Calculated properties

compound	symmetry	theory	E_form [eV atom⁻¹]
Ta4CoNi	Cmme	MACE-MPA-0 (machine-learned potential)	-0.24